| Compound | Symmetry | System | Functional | Remark | Result |
|---|---|---|---|---|---|
| rhombohedral SrMgZn2 | R-3m | (11-20) surface plane, slab thickness = 6.9 Å | DFT (LDA) | - | density of states within about 0.2 eV of the Fermi level 0.798 states/eV per atom |
| triclinic Sc3Pt7Si4 | P-1 | Nb_{Sc} defect (16-fold site), site fraction 1/6 | DFT (r2SCAN) | - | substitution energy 2.13 eV |
| rhombohedral Dy2AuAl6Si4 | R-3m | - | DFT (PBEsol) | not the ground state | density of states within about 0.4 eV of the Fermi level 0.866 states/eV per atom; spin polarisation near the Fermi level -74.43 %; largest spin moment on one atom 4.615 μB |
| monoclinic MgRuPb2O6 | C2/m | - | DFT (r2SCAN) | - | lattice constant a 9.620 Å; lattice constant b 5.566 Å; lattice constant c 5.638 Å |
| tetragonal YSc2Rh3 | P4/mmm | Ir_{Rh} defect (13-fold site), site fraction 1/12 | DFT (LDA) | - | density of states within about 0.4 eV of the Fermi level 0.459 states/eV per atom |
| orthorhombic Rb2TiF5 | Immm | (010) surface plane, slab thickness = 12.6 Å | DFT (LDA) | - | density of states within about 0.2 eV of the Fermi level 0.527 states/eV per atom; spin polarisation near the Fermi level 96.76 %; largest spin moment on one atom 1.000 μB |
| Zr3CoNi2Al3 | - | film with its surfaces parallel to the (10-10) planes, roughly 12 angstroms thick, using the ordered phase's crystallographic axes, outermost nickel atoms replaced by platinum | hybrid DFT (HSE06) | - | work function 3.87 eV |
| tetragonal Co3NiAg2Al6 | I4mm | - | PBEsol+SOC | - | density of states within about 0.4 eV of the Fermi level 0.466 states/eV per atom; largest spin moment on one atom 0.423 μB; largest orbital moment on one atom, in size 0.017 μB |
| orthorhombic Ba2Pt3 | Cmce | - | AM05 | doubtful: it includes the strain energy of another functional's geometry | formation energy -0.75 eV/atom |
| orthorhombic Sc2HfPd3Ge3 | Amm2 | Sc_{Pd}^{0} defect (4-fold site), 36-atom cell, μi = μi(pure element) | DFT (r2SCAN) | - | formation energy 0.69 eV |
| InSiTeS2 | - | sheet | hybrid DFT (HSE06) | - | electron affinity 4.07 eV |
| BaSn2O3 | Imma | (001) surface, 5.1 Å film | LAK | - | electron affinity 3.03 eV |
| Al2BP2As | P3m1 | - | DFT (r2SCAN) | - | lattice constant a 3.713 Å; lattice constant c 9.229 Å; density 3.039 g/cm³; mean distance to the nearest neighbour 2.190 Å; shortest distance between two atoms 1.972 Å |
| tetragonal TiCo4Ge6 | I-42m | - | DFT (r2SCAN) | - | volume 14.4 Å³/atom |
| Ti3PdAl2 | Cmmm | - | hybrid DFT (HSE06) | - | density of states within about 0.4 eV of the Fermi level 0.699 states/eV per atom |
| tetragonal Rh4Pt5Zn | P4/mmm | (101) surface plane, slab thickness = 8.1 Å | DFT (r2SCAN) | - | density of states within about 0.2 eV of the Fermi level 1.447 states/eV per atom |